First-principles data

Within r2SCAN, TiCo3Zn2 (space group Cmmm) is found to have a number of 3d electrons per titanium atom in filled states of 3.0, a Ti 3d-band center vs. EF (occupied states) of -2.12 eV, a number of 3d electrons per cobalt atom in filled states of 8.0, a Co 3d-band center vs. EF (occupied states) of -1.91 eV, a number of 3d electrons per zinc atom in filled states of 9.9 and a Zn 3d-band center vs. EF (occupied states) of -7.16 eV.